First-principles data

PdPt₂Co(112̄0) surface [R3̄m, no. 166], 4.1 Å thick layer | PBEsol+DMFT | calculated band gap 0.0 eV
TiS2 [I41/amd], Mo substituting for Ti, 1 in 8 | SevenNet-0+D3(BJ) (machine-learned potential) | energy of substitution 1.8 eV